Formula	Case	Functional	Remark	Zr 3d5/2 chemical shift referenced to the substrate's own Zr 3d5/2 line [eV]
OH-terminated m-ZrO2(-111) (4.5 bridging OH nm⁻²)	surface Zr atom (bonded to 6 O, and to Cl of the adsorbate; 1.6 Å below the adsorbate-free surface's top heavy atom) beside reacted Cl2 (split into Cl (on Zr) and ClHO (with OH from the slab, on Zr)), coverage 0.75 per nm²	HSE06 ΔSCF on r2SCAN+rVV10 geometries	its lab check passed, but had no case like this; other products may be lower; less sure for a transition metal in a compound	-0.30